Computed values

The H–H complex (H_i–H_i) in baddeleyite-type HfO2 (net spin 1 μB at charge -1 and 0 μB at charge -2, in a metastable form at charge -1) was studied in HSE06 (remark: one charge is never the lowest (negative U); it has rearranged away from the named sites; the pair isn't bound at some charges; such values missed their lab check), where its relaxation energy (charge -1, from the geometry of charge -2) equals 1.53 eV, its Huang Rhys factor (charge -1, from the geometry of charge -2) equals 46, its effective phonon energy (charge -1, along the -1/-2 configuration coordinate) equals 30 meV, its relaxation energy (charge -2, from the geometry of charge -1) equals 2.01 eV, its Huang Rhys factor (charge -2, from the geometry of charge -1) equals 49 and its effective phonon energy (charge -2, along the -1/-2 configuration coordinate) equals 38 meV.